Formula; Symmetry; System; Functional; Remark; Result
bare Cu(111); -; "surface Cu atom (bonded to 9 Cu, and to Mo of the adsorbate; 0.1 Å below the adsorbate-free surface's top heavy atom; one of 2 alike) beside the adsorbed product of the step MoO2Cl* → MoO2* + Cl* (earlier: MoO2Cl2 dissociates at its bond to Cl), coverage 1.14 per nm²"; r2SCAN on r2SCAN+rVV10 geometries; the product may have lower forms; "ground-state partial charge on Cu from Bader analysis -0.19 e; Bader atomic charge q(Cu) in the core-hole final state, hole charge counted 0.29 e"
Cu2O; Pn-3m; N on O's site next to a vacancy of O, charge -1; r2SCAN meta-GGA; the vacancy's electrons may be shared out unevenly; "net Bader charge of one copper atom located 4.7 Å from the centre of the defect 0.56 e; net Bader charge of one oxygen atom located 5.2 Å from the centre of the defect -1.11 e"